DFT results

* ordered Na0.75Rb0.25F in Imma, Imma ordered phase, 50% dissimilar pairs: PBE volume 16.9 Å³/atom